trigonal In3GaAl2Sb6 (P3m1, No. 156) by PET-MAD-S 1.6+D3(BJ) (machine-learned potential) => C44 18.99 GPa, Voigt-Reuss-Hill Poisson ratio ν_VRH 0.287, estimated Vickers hardness (empirical correlation) 3.595 GPa, polycrystalline longitudinal sound velocity 3.895 km/s, isotropic aggregate V_S 2.128 km/s, Debye characteristic temperature from elastic data 223.6 K
rhombohedral Sr2PdPt (R3m, No. 160) by PET-MAD-S 1.6 (machine-learned potential) => C44 8.46 GPa, Voigt-Reuss-Hill Poisson ratio ν_VRH 0.322, polycrystalline longitudinal sound velocity 2.851 km/s, isotropic aggregate V_S 1.460 km/s, Debye characteristic temperature from elastic data 150.5 K
half-Heusler HfRhAs (F-43m, No. 216) by DFT-LDA => C44 76.26 GPa, Voigt-Reuss-Hill Poisson ratio ν_VRH 0.343, polycrystalline longitudinal sound velocity 4.846 km/s, isotropic aggregate V_S 2.368 km/s, Debye characteristic temperature from elastic data 303.5 K
tetragonal TaPt2 (I4/mmm, No. 139) by PET-OMat-S (machine-learned potential) => C44 88.86 GPa, Voigt-Reuss-Hill Poisson ratio ν_VRH 0.363
tetragonal La2RuRhGe2 (P-4m2, No. 115) by PET-OMat-S (machine-learned potential) => C44 20.69 GPa, Voigt-Reuss-Hill Poisson ratio ν_VRH 0.262, polycrystalline longitudinal sound velocity 3.754 km/s, isotropic aggregate V_S 2.132 km/s, Debye characteristic temperature from elastic data 250.9 K
hexagonal ordered Ta0.4Nb0.6N (P-6m2, No. 187) by PET-OMat-S (machine-learned potential) => C44 193.2 GPa, Voigt-Reuss-Hill Poisson ratio ν_VRH 0.231, polycrystalline longitudinal sound velocity 7.585 km/s, isotropic aggregate V_S 4.489 km/s, Debye characteristic temperature from elastic data 664.8 K
Hf4Al2CN (P-3m1) by PET-MAD-S 1.6 (machine-learned potential) => C44 122.9 GPa, Voigt-Reuss-Hill Poisson ratio ν_VRH 0.177, polycrystalline longitudinal sound velocity 5.356 km/s, isotropic aggregate V_S 3.354 km/s, Debye characteristic temperature from elastic data 436.4 K
rhombohedral Ag3TeSe3Br (R3m, No. 160) by PET-OMat-S (machine-learned potential) => C44 8.53 GPa, Voigt-Reuss-Hill Poisson ratio ν_VRH 0.340, polycrystalline longitudinal sound velocity 2.852 km/s, isotropic aggregate V_S 1.405 km/s, Debye characteristic temperature from elastic data 151.9 K